Simulation summary

Calculations on CoCp2 adsorbed on bare amorphous InGaZnO4 (coverage 0.86 per nm², intact) with r2SCAN+rVV10 (remark: the gap nearly closes, so it's sensitive to the cell and method; one small patch, and a learned potential made the glass) yield a distortion energy of the surface on adsorption of 0.23 eV, an E(adsorbate in adsorbed geometry) − E(relaxed free adsorbate) of 0.11 eV, an adsorbate-surface interaction energy relative to the deformed fragments of -2.00 eV and an E_ads,nl (nonlocal dispersion part of the adsorption energy) of -0.46 eV.
Calculations on H segregated at the Σ7 (321)[-111] symmetric tilt grain boundary in fcc Cu (optimal segregation site, A = 0.96 nm² per solute atom) with DFT-r2SCAN yield a shortest H-Cu distance from the solute of 1.68 Å, a QTAIM charge of the H solute of -0.28 e and a Voronoi volume of the H solute of 7.5 Å^3.